First-principles data

According to r2SCAN+D4, α-cristobalite SiO2(100) surface (10.1 Å slab) has an electron affinity of 4.48 eV. Experiment gives SiO2 (amorphous) an electron affinity of 0.9 eV (300 K, approximate).
According to WC, a slab model of the (001) surface of PbSe (slab thickness of about 9 Å) has an electron affinity of 3.75 eV.